Simulation summary

| crystal | space group | theory | B0 [GPa] |
|---|---|---|---|
| K2Sn2O3 | No. 59 | r²SCAN+rVV10 | 31 |
| Ag3O | No. 162 | r²SCAN | 113 |
| La3Ti20N30 | No. 10 | r²SCAN | 166 |
| Ti2Os | No. 164 | r²SCAN | 196 |
| Na5Nb8O16 | P-3m1 | r²SCAN | 92 |
| NdCu3Ni4O12 | No. 148 | r²SCAN | 212 |
| SbS2 | C2/m | r²SCAN+D4 | 30 |
| SrMgTe2 | No. 156 | r²SCAN+rVV10 | 33 |
| NaCuO2 (sodium cuprate(III)) | No. 12 | r²SCAN+U+rVV10 | 78 |
| V3Re4N5 | No. 187 | GGA-PBEsol | 396 |
| Hf3InPbB2N | No. 160 | r²SCAN | 117 |
| Na2Ca3Co8Ge8 | No. 139 | r²SCAN+rVV10 | 82 |